| Crystal | Space group | Case | Method | Surface formation energy [J/m2] |
|---|---|---|---|---|
| Th₅As₄Se | Immm | (010) surface plane | DFT-r2SCAN | 0.8 |
| pyrochlore gadolinium zirconate | - | (331) surface plane | DFT-r2SCAN | 1.2 |
| Fe3Al2Si4 | Cmcm | (114) surface, no spin | DFT-r2SCAN | 2.0 |
| mercury cadmium sulfide HgCd₂S₃ | Imm2 | (132) surface plane | DFT-r2SCAN | 0.4 |
| Ca₃Bi₄ intermetallic | Fdd2 | (210) surface plane | DFT-r2SCAN | 0.5 |
| lanthanum mercury oxide La₃HgO | Imma | (101) surface plane | DFT-r2SCAN | 0.9 |
| TaRu₂ intermetallic | I4/mmm | (103) surface plane | r²SCAN+rVV10 | 2.9 |
| SnBe₂SiP₄ | I-4 | (001) surface plane | DFT-r2SCAN | 1.2 |